{"formula": "B3 AlAs(110) surface", "case": "8.0 Å thick film", "xc": "HSE06@PBE", "calculated direct band gap [eV]": 2.375, "measured": "bulk AlAs (F-43m): smallest direct gap = 3.02 eV (300 K)"}
{"formula": "fcc Ag", "case": "neutral O interstitial defect (O_i), 27-atom supercell", "xc": "r2SCAN meta-GGA", "maximum host-atom displacement Δr_max [angstrom]": 0.177}
{"formula": "ordered Sc0.8In0.2N", "sg": "No. 139", "xc": "PET-OMat-S+D3(BJ) (machine-learned potential)", "bulk modulus [GPa]": 196}
{"formula": "β-SiC(110) surface", "case": "film thickness: 10.8 Å, termination: H", "xc": "GGA-PBE", "surface energy referenced to the bulk and molecular H2 [J/m2]": -0.093}
{"formula": "TaNb3CN3", "sg": "P4mm", "xc": "DFT-LDA", "atomic volume [Å³ per atom]": 10.5}
{"formula": "NiPdFe2", "sg": "No. 123", "xc": "GGA-PBEsol", "length of lattice vector a [angstrom]": 3.615, "unit cell dimension c [angstrom]": 3.677}
{"formula": "Ag5PS4", "sg": "No. 36", "xc": "DFT-LDA", "calculated electronic band gap [eV]": 0.64}
{"formula": "TiSiC2", "sg": "No. 186", "case": "P substitutional on C (PC) (next to 1 Si and 3 Ti), 1 of 16 replaced", "xc": "PBE0", "calculated energy gap between occupied and unoccupied states [eV]": 1.398, "total magnetization of the cell [μ_B]": 1, "largest on-site spin moment [μ_B]": 0.175}
{"formula": "Mg2H2O3", "sg": "No. 164", "case": "sheet, 1L", "xc": "HSE06@PBE", "electron affinity (EA) [eV]": 0.86}
{"formula": "Sn3Fe6SiGe2", "sg": "No. 156", "xc": "GGA-PBE", "net magnetization [Bohr magnetons per atom]": 0.67}
{"formula": "Al4CuRu(11-20) surface", "sg": "No. 166", "case": "8.2 Å thick film", "xc": "GGA-PBE", "electronic DOS in a window of about ±0.2 eV centered on the Fermi energy [states/eV per atom]": 0.473}
{"formula": "Ge2SnSiO8", "sg": "No. 1", "xc": "MACE-MPA-0 (machine-learned potential)", "ΔEf [eV atom⁻¹]": -2.01}
{"formula": "Nb2C", "sg": "P-3m1", "xc": "GGA-PBEsol", "remark": "doubtful: it includes the strain energy of another functional's geometry", "ΔEf [eV atom⁻¹]": -0.55, "measured": "Nb2C (phase not stated): formation enthalpy = -45.4 kcal/mol, or -0.656 eV/atom (298 K)"}
{"formula": "Ga2SeS", "case": "sheet", "xc": "GGA-PBEsol", "remark": "doubtful", "ionization potential (IP) [eV]": 5.98}
{"formula": "AlInO3(11-20) surface", "sg": "No. 160", "case": "11.5 Å thick film", "xc": "GGA-PBE", "calculated electronic band gap [eV]": 1.53}
{"formula": "Ga2SrH2", "sg": "No. 164", "case": "neutral Ga vacancy defect (VGa), 40-atom simulation cell, with respect to the elemental phases", "xc": "MACE-MPA-0 (machine-learned potential)", "defect formation enthalpy ΔHf [eV]": 1.79}
{"formula": "NiPdSi", "sg": "No. 189", "case": "Ge substitutional on Si (GeSi) (next to 3 Ni and 6 Pd), Ge doping level: 16.7%", "xc": "WC", "electronic DOS in a window of about ±0.4 eV centered on the Fermi energy [states/eV per atom]": 0.281}
{"formula": "Pd2AuSn2", "sg": "P3m1", "case": "Al substituting for Sn (6-fold site), 1 in 12", "xc": "GGA-PBE", "remark": "doubtful", "electronic DOS in a window of about ±0.4 eV centered on the Fermi energy [states/eV per atom]": 0.315}
{"formula": "MnFe2", "sg": "No. 164", "case": "Al substitutional on Mn (AlMn), Al doping level: 11.1%", "xc": "GGA-PBEsol", "remark": "not the ground state", "length of lattice vector a [angstrom]": 2.442, "unit cell dimension c [angstrom]": 5.989, "⟨d⟩ from the doped site to its 12 NNs [angstrom]": 2.518, "relative change in volume per atom [%]": 1.673}
{"formula": "half-Heusler MnNiSb", "xc": "GGA-PBE", "length of lattice vector a [angstrom]": 5.910, "mass density [g cm⁻³]": 7.575, "⟨dNN⟩ [angstrom]": 2.559, "shortest interatomic distance d_min [angstrom]": 2.559, "measured": "a = 5.915 Å (MgAgAs type), density = 7530 kg/m³ (C1_b half-Heusler)"}
{"formula": "Co2AgNaO4", "sg": "No. 12", "xc": "GGA-PBEsol", "remark": "doubtful", "electron effective mass m* [mₑ]": 0.70}
{"formula": "SnSi2Ge3", "sg": "Imm2", "case": "(010) surface, 6.1 Å film, hydrogen-capped", "xc": "GGA-PBEsol", "calculated direct band gap [eV]": 1.037}
{"formula": "InScGe2O7", "sg": "No. 5", "xc": "MACE-MPA-0 (machine-learned potential)", "atomic volume [Å³ per atom]": 13.2}
{"formula": "bcc Fe(001) surface", "sg": "No. 229", "case": "5.7 Å thick film", "xc": "GGA-PBE", "⟨dNN⟩ [angstrom]": 2.451, "slab thickness between the outermost nuclei [angstrom]": 4.314, "shortest interatomic distance d_min [angstrom]": 2.451}
{"formula": "Sb2SeTe2", "sg": "R-3m", "case": "sheet, 3 layers", "xc": "r²SCAN+rVV10", "remark": "doubtful", "ionization potential (IP) [eV]": 4.63}
{"formula": "rock-salt MgSe", "sg": "Fm-3m", "case": "(110) surface, 7.8 Å film", "xc": "GGA-PBEsol", "calculated electronic band gap [eV]": 1.19, "measured": "bulk MgSe (zincblende, F-43m): band gap = 4.0 eV"}
{"formula": "GdInN2", "sg": "R-3m", "case": "(11-20) surface, 3.5 Å film", "xc": "GGA-PBE", "surface formation energy [J/m2]": 1.23}
{"formula": "Ge2Si", "sg": "C2/m", "case": "(100) surface, 6.0 Å film, hydrogen-capped", "xc": "HSE06@PBE", "calculated direct band gap [eV]": 2.110}
{"formula": "CoNi2Al3", "sg": "P-3m1", "case": "(10-10) surface, 3.5 Å film", "xc": "DFT-LDA", "electronic DOS in a window of about ±0.2 eV centered on the Fermi energy [states/eV per atom]": 0.589}
{"formula": "BiSb", "sg": "R3m", "xc": "HSE06@PBE", "remark": "doubtful: the k-points may have missed a band edge, or a crossing of bands", "calculated width of the largest electronic gap close to EF [eV]": 0.245, "calculated energy gap between occupied and unoccupied states [eV]": 0.245}
{"formula": "BaSrRuSnO6", "sg": "I-4", "xc": "RPBE", "net magnetization [Bohr magnetons per atom]": 0.20}
{"formula": "Ga2Nb3", "sg": "No. 127", "xc": "revTPSS", "electronic DOS in a window of about ±0.4 eV centered on the Fermi energy [states/eV per atom]": 0.422}